formula & functional & remark & E$_{f}$ [CH$_{4}$(g)/H$_{2}$O(g)/H$_{2}$(g) reference] [eV] \\
\hline
CH3O adsorbed on Al-terminated Al3Ta(110) & rev-vdW-DF2 & this method missed its lab check & -0.44 \\